First-principles data

compound & method & valence offset (film less substrate) [eV] & conduction offset (film less substrate) [eV] \\
\hline
film of cubic CuI(110) on hexagonal WSe$_2$(0001) & r²SCAN+rVV10 with HSE06 band edges & -0.396 & 0.744 \\